Calculated properties

When AlGaIn₂O₆ in R3, rhombohedral is calculated with PW91, the me* is 0.23 mₑ.